Calculated properties

Q: What does r2SCAN+rVV10 give for aluminum telluride (AlTe) [R3̄m, rhombohedral]?
A: The calculated band gap Eg is 1.22 eV.

Task: estimate the hybrid DFT (HSE06) result for chalcopyrite AlAgSe₂.
Answer: calculated band gap Eg 2.31 eV
In experiments on it, the band gap is 2.55 eV (chalcopyrite).